First-principles data

At the r²SCAN+rVV10 on rescaled r²SCAN geometries level, one Ar atom captured by the Al monovacancy in Al₃Sc (scandium trialuminide) (Pm3̄m) (Ar with 4 Sc and 8 Al neighbors, including vacancy formation, chemical potentials from gaseous Ar and pure Al) (remark: not checked against measurements) shows an E_sol (no ZPE) of 5.69 eV and a ZPE-corrected solution energy (ZPE from r2SCAN) of 5.72 eV.